Q: What does HSE06 give for an interstitial Ti atom (Ti$_\text{i}$) in zinc blende GaAs (charge +2, spin 1, about C3v symmetry, nucleus: As with 4 Ga at 2.49 to 2.56 Å and 1 Ti at 2.80 Å, 2.8 Å from the atom with the most spin, mean of 3 alike)?
A: The ⁷⁵As nuclear quadrupole coupling constant is 34.1 MHz, the η is 0.84, the N↑ − N↓ in the atom's Voronoi cell is 0.017 electrons, the net s-electron spin within the atom's projector augmented-wave sphere is -0.001 electrons, the integrated p spin density inside the atomic PAW sphere is -0.003 electrons and the d contribution to the site's PAW-sphere spin magnetisation is 0.002 electrons.